Simulation summary

crystal; space group; system; method; remark; volume per atom [Å^3/atom]
cubic CaCrO₃; -; -; r2SCAN+rVV10; not the ground state; 10.5
KCN (potassium cyanide); Cc; under 2 GPa pressure; PET-MAD-S 1.6+D3(BJ) (machine-learned potential); -; 19.8